Simulation summary

Crystal & System & Functional & Remark & Result \\
\hline
hexagonal MoN(11-20) on an α-SnWO$_{4}$(010) substrate & - & r²SCAN+rVV10 & - & shortest film–substrate distance 2.05 Å; interface dipole 0.60 eV \\
tetragonal CdSnP$_{2}$(110) covered by cubic CuI(110) & - & r²SCAN+rVV10 with dielectric-dependent hybrid r²SCAN band edges & not checked against measurements & E$_{v}$(film) - E$_{v}$(substrate) -0.06 eV; E$_{c}$(film) - E$_{c}$(substrate) 1.59 eV \\
orthorhombic HfSi(210) on a C15 YRh$_{2}$(100) substrate & - & r²SCAN+rVV10 & - & W$_{sep}$ 3.68 J/m2; shortest film–substrate distance 2.36 Å; ΔΦ (film relative to the substrate) -0.10 eV \\
P63/mmc BaNiO3(11-20) on F-43m CdTe(110) & - & r²SCAN+rVV10 & - & W$_{sep}$ 0.48 J/m2; shortest film–substrate distance 1.99 Å; interface dipole 0.32 eV \\
orthorhombic LaYO$_{3}$(001) on a zinc-blende AlSb(110) substrate & - & r²SCAN+rVV10 & - & W$_{sep}$ 1.82 J/m2; shortest film–substrate distance 1.79 Å; interface dipole -2.24 eV \\
β-In$_{0.25}$Ga$_{1.75}$O$_{3}$/β-Ga$_{2}$O$_{3}$ heterojunction, strained to β-Ga$_{2}$O$_{3}$ (001) & - & a dielectric-dependent hybrid with spin–orbit coupling & - & E$_{c}$(second layer) - E$_{c}$(first layer) 0.168 eV; calculated band gap of the first layer 4.863 eV; calculated band gap of the second layer 5.041 eV \\
P-3m1 Hf2N2S(0001) on F-43m BP(110) & - & r²SCAN+rVV10 & - & W$_{sep}$ 1.66 J/m2; shortest film–substrate distance 1.52 Å; interface dipole -1.15 eV \\
trigonal Ti$_{2}$O(10-10) on a cubic MgTe$_{2}$(100) substrate & - & r²SCAN+rVV10 & - & shortest film–substrate distance 2.58 Å; interface dipole -0.06 eV \\
Al(111) on Li-ended LiAlO2(101) (γ-LiAlO2 structure) & - & r²SCAN+rVV10 & this method failed a lab check: a work of adhesion's change between two substrates & W$_{sep}$ 0.82 J/m2; min(W$_{sep}$, 2γ_metal) 0.82 J/m2; contact angle θ 102 ° \\
spinel Co$_{3}$O$_{4}$(100) covered by cubic CsPbCl$_{3}$(100) & - & r²SCAN+rVV10 with HSE06 band edges & - & E$_{v}$(film) - E$_{v}$(substrate) 2.17 eV \\
defect chalcopyrite ZnAl$_{2}$Se$_{4}$(100) on a monoclinic Y$_{2}$MoO$_{6}$(100) substrate & - & r²SCAN+rVV10 & - & W$_{sep}$ 1.23 J/m2; shortest film–substrate distance 1.82 Å; interface dipole 1.84 eV \\
hexagonal SrAg$_{5}$(11-21) on a rhombohedral Al$_{2}$O$_{3}$(01-12) substrate & - & r²SCAN+rVV10 & - & shortest film–substrate distance 2.42 Å; interface dipole -0.09 eV \\
Pm-3m TbHg(110) on F-43m AlP(110) & - & r²SCAN+rVV10 & - & shortest film–substrate distance 2.88 Å; interface dipole -0.94 eV \\
ScRh on AlN(000-1) & - & r²SCAN & - & specific interface energy γ$_{i}$ 2.16 J/m2 \\
tetragonal MoSi$_{2}$(001) on a rhombohedral B(01-12) substrate & - & r²SCAN+rVV10 & - & shortest film–substrate distance 1.91 Å; interface dipole -0.32 eV \\
NiSi$_{2}$(110)/Si(110) junction with Co replacing Ni at the interface & 1.59×10¹⁴ per cm² & HSE06 & an idealized interface; the same calculation in r2SCAN failed its lab check & substitutional impurity energy on the nickel site in the second atomic plane of NiSi$_{2}$, referenced to the principal interface site 0.00 eV; energy at the Ni site in bulk NiSi$_{2}$ relative to the main interface site -0.12 eV \\